First-principles data

| Compound | Symmetry | Method | Mean atomic volume [A^3/atom] |
|---|---|---|---|
| SrCaHfAlO6 | F-43m | PET-OMat-S (machine-learned potential) | 12.4 |